W (#229), unsupported (110) film with a thickness of 0.67 nm, made, thickness: 3 atomic layers, top-side adsorbate: ordered H at 7 atoms/nm², temperature: 300 K, transport direction: [1-1-1] by PBEsol + non-self-consistent spin-orbit coupling on rescaled r²SCAN geometries (remark: not checked against measurements) => ballistic conductance per unit width for a Fermi level shift of -0.2 eV 10.2 G₀/nm, ballistic conductance per unit width for a Fermi level shift of -0.1 eV 10.3 G₀/nm, ballistic conductance per unit width for a Fermi level shift of +0.1 eV 9.38 G₀/nm, ballistic conductance per unit width for a Fermi level shift of +0.2 eV 9.71 G₀/nm
isolated neutral Ge–Cd atom pair, sign convention: + for a positive Cd end, state: lowest found by scalar-relativistic r²SCAN => μ(R = 0.3 Å) -1.43 D, μ(R = 0.4 Å) -1.89 D, μ(R = 0.45 Å) -1.75 D, μ(R = 0.5 Å) -1.02 D, μ(R = 0.6 Å) -1.66 D, μ(R = 0.7 Å) -1.86 D
Zn-Zr co-doped wurtzite GaN with 16.7% Zn and 16.7% Zr on the cation sites, (0001) film, in-plane biaxial strain +2%, a single quasi-random Ga32Zn8Zr8N48 configuration by r2SCAN meta-GGA (remark: the same calculation in r2SCAN+rVV10 missed its lab check) => high-frequency dielectric constant perpendicular to the c axis 6.19, ε_∞,∥ 6.27
bare monoclinic HfO2(-111), O atom (in ClMoO2; bonded to Mo, and to Hf of the surface; O-Mo 1.72 Å, O-surface Hf 2.29 Å) of the adsorbed product of the step MoO2Cl2 → MoO2Cl* + Cl*, coverage 0.76 per nm² by PBEsol ΔSCF on r²SCAN+rVV10 geometries (remark: its lab check passed, but had no case like this; the product may have lower forms) => O 1s XPS peak position on a binding-energy scale zeroed at the adsorbate-free surface's vacuum level and calibrated with one measured line 537.01 eV, binding energy offset of the oxygen 1s photoemission peak from the substrate's own peak 1.35 eV
polar orthorhombic (Pca21) HfO2 with Ba on 3.12% of the cation sites and compensating vacancies on 1.56% of the O sites, (111) film at +2% biaxial strain, one quasi-random Hf31BaO63 cell, single domain, axis 1 the long one and 3 along the polarization as counted from fluorite by r²SCAN+rVV10 (remark: not checked against measurements) => piezoelectric modulus d33,f of a laterally clamped film along the surface normal -1.61 pm/V
Ta(HF)NF* → TaNF* + HF* on the N-terminated ε-TaN(10-11) surface by harmonic transition-state theory on optB88-vdW//rev-vdW-DF2 (remark: the same calculation in rev-vdW-DF2 missed its lab check on barriers; freeing the products takes more than this barrier; a reactant or product has no intact minimum) => log10 of the forward rate constant in s⁻¹ at 200 °C 8.8, log10 of the forward rate constant in s⁻¹ at 300 °C 9.6, log10 of the forward rate constant in s⁻¹ at 400 °C 10.1
clean Ru(0001) surface, reaction HfCp2Cl2 → Hf(C5H5)2Cl* + Cl* (HfCp2Cl2 = dichlorobis(cyclopentadienyl)hafnium), 1.01 nm² slab cell, gas phase at 10 Pa by transition-state theory on r²SCAN+rVV10 (remark: this method missed its lab check on sticking probabilities; a higher saddle may lie on the way; other bonds change too) => log10 of the site-normalized net reaction rate in s⁻¹ at 150 °C, with competing channels neglected 4.1, log10 of the site-normalized net reaction rate in s⁻¹ at 250 °C, with competing channels neglected 4.1, log10 of the site-normalized net reaction rate in s⁻¹ at 350 °C, with competing channels neglected 4.0, log10 of the site-normalized net reaction rate in s⁻¹ at 450 °C, with competing channels neglected 3.8
the gas-phase dissociation GaF2Br → GaF2 + Br by r²SCAN-D4//ωB97X-D3(BJ) (remark: not checked against measurements) => BDE at 0 K 3.54 eV
otherwise bare Ge(001)-(2×1), reaction GeH3* → GeH2* + H* (decomposition of an adsorbed fragment; the group's H moves to a surface Ge atom that is bonded to its site, and its Ge atom bonds to a surface Ge atom that is bonded to its site) at neighbouring atoms of two dimers in one row (Ge-GeH3 and Ge-H), 2.56 nm² surface cell by HSE06-D3(BJ)//r²SCAN+rVV10 (remark: r2SCAN+rVV10 missed its lab check on barriers; a state with two lone dangling bonds may have a lower, spin-polarized form) => activation energy 0.50 eV, backward reaction barrier 0.54 eV
amorphous In-Ga-Zn oxide (In:Ga:Zn = 3:2:1), In atom (with a share of the trapped electrons; neighbours O at 2.13, 2.16, 2.16, 2.29 and 2.30 Å; nearest metal Zn at 2.89 Å; 2.92 Å from the defect) at an O vacancy holding one H (charge -1; as H on metal; the missing O was bonded to 2 In and 2 Ga; nearest metals In at 2.0 Å, In at 2.3 Å, Ga at 2.3 Å, Ga at 2.3 Å and In at 2.9 Å) by LAK on r²SCAN geometries (remark: such values missed their lab check, which had only other elements; a learned potential made the glass; it may ionize in a larger cell; metals trap two of the electrons, and in HSE06 such forms are almost never as stable as charge +1; the sign means little, as η is near 1) => ¹¹⁵In NMR quadrupolar coupling parameter C_Q -125 MHz, EFG asymmetry parameter η 0.94
Σ31 (7-32)[11-2] symmetric tilt grain boundary in CsCl-type NiAl by LAK + Landauer transport (remark: the same calculation in r2SCAN missed its lab check on pure metals' clean boundaries; a lower structure may exist) => AR 0.576 fΩ m², mean electron reflection probability 37.0 %, Landauer conductance divided by cross-sectional area 0.6429 ×10¹⁵ S/m²
a-InGaZnO (In:Ga:Zn = 1:2:1), O atom (bonded to 2 Ga and 1 Zn; 2.52 Å from the defect) at interstitial H (charge -1; as H on metal; nearest metals Ga at 1.6 Å, Zn at 2.1 Å, Ga at 2.7 Å, Ga at 3.1 Å and Ga at 3.2 Å) by LAK on r²SCAN geometries (remark: such values missed their lab check; a learned potential made the glass; usually not the lowest form at this charge; includes a lasting rearrangement of the glass) => ¹⁷O C_Q 4.77 MHz
Nb–F bond cleavage in adsorbed NbF, leaving Nb* and F*, on NbSi2(10-12) with Si termination by harmonic transition-state theory on r²SCAN+rVV10//rev-vdW-DF2 (remark: the same calculation in rev-vdW-DF2 missed its lab check on barriers; the saddle has no imaginary mode on a rigid slab; an earlier saddle may be higher) => log10 of the forward rate constant in s⁻¹ at 200 °C 3.2, log10 of the forward rate constant in s⁻¹ at 300 °C 4.7, log10 of the forward rate constant in s⁻¹ at 400 °C 5.8
gas-phase reaction Zr(NHtBu)(OMe)3 → Zr(OMe)3 + NHtBu by a collision-limit estimate on CCSD(T)//PBE0-D3(BJ) (remark: not checked against measurements) => log10 of the upper-bound first-order rate constant (s⁻¹) in the high-pressure limit at 200 °C -22.6, log10 of the upper-bound first-order rate constant (s⁻¹) in the high-pressure limit at 300 °C -15.0, log10 of the upper-bound first-order rate constant (s⁻¹) in the high-pressure limit at 400 °C -9.7
reaction Co(tmeda)Cl* → Co(tmeda)* + Cl* on Al/Co-terminated CoAl(110), tmeda: tetramethylethylenediamine by r²SCAN+rVV10//rev-vdW-DF2 (remark: the same calculation in rev-vdW-DF2 missed its lab check; the energy of spin polarization is rev-vdW-DF2's; the program warned about an electronic state; may be too high, as its change with spin is borrowed; the slab's lower magnetic state isn't used) => activation energy (E_a) relative to the adsorbed reactant state 0.13 eV
gas-phase negative ion formation via e⁻ + OsF2 → OsF⁻ + F by PBE0-D3(BJ)//ωB97X-D3(BJ) (remark: not checked against measurements) => thermochemical threshold at 0 K 3.60 eV